Task: estimate the PET-MAD-S 1.6 (machine-learned potential) result for Ca2BiCl in R-3m (remark: without LO-TO splitting).
Answer: highest optical phonon frequency at Γ 210 cm-1